Simulation summary

Q: What does HISS give for neutral antisite Se on the Pb sublattice (next to 4 S and 2 Se) in ordered PbS0.75Se0.25 in Fmm2, #42 (simulation box of 32 atoms)?
A: The calculated widest gap near the Fermi level is 0.804 eV and the calculated gap between filled and empty levels is 0.804 eV.